Simulation summary

Within PBE+D3(BJ), Ba$_2$AuInCl$_8$ (space group P4mm) (at 2 GPa) is found to have a volume of 25.7 A^3/atom.